Calculated properties

With DFT (PBEsol), we obtain for Al3B3N3Sb2P in P31m, trigonal a cell volume per atom of 13.3 Å^3/atom.

Calculations on Hf2YCa3As6 in C2/m, monoclinic with r2SCAN meta-GGA yield a cell volume per atom of 23.7 Å^3/atom.